[SevenNet-l3i5 (machine-learned potential)] Co3LiC [Pm-3m]: lowest optical phonon at the zone centre (negative if imaginary) = 37.58 cm⁻¹
[EAM (force field)] Co4FeZr [F-43m]: lowest optical phonon at the zone centre (negative if imaginary) = 57.09 cm⁻¹
[PBEsol] CuAg [P4/mmm]: lowest optical phonon at the zone centre (negative if imaginary) = 161.6 cm⁻¹
[PET-OMat-S (machine-learned potential)] Al5In2P3As4 [R3m]: lowest optical phonon at the zone centre (negative if imaginary) = 33.55 cm⁻¹
[PET-OMat-S (machine-learned potential)] W2LaSiGeC [P4mm]: lowest optical phonon at the zone centre (negative if imaginary) = 101.2 cm⁻¹
[rVV10] C4H10N2O4 [P212121], at 4 GPa: lowest optical phonon at the zone centre (negative if imaginary) = 54.09 cm⁻¹
[MACE-MPA-0 (machine-learned potential)] SnCd3Se3Te [Amm2]: lowest optical phonon at the zone centre (negative if imaginary) = -41.36 cm⁻¹
[r2SCAN] cubic perovskite URbO3 (remark: doubtful): lowest optical phonon at the zone centre (negative if imaginary) = 114.4 cm⁻¹